Computed values

Ta4N3 in I4/mmm, neutral N vacancy, the lowest of the inequivalent N sites, removed N referred to the pure element | r²SCAN+rVV10 on rescaled r²SCAN geometries (remark: not checked against measurements) | formation enthalpy 2.06 eV